Calculated properties

Within HSE06, Ag16Be8Ge7O32Pb [I-4] is found to have a formation enthalpy of -1.31 eV/atom.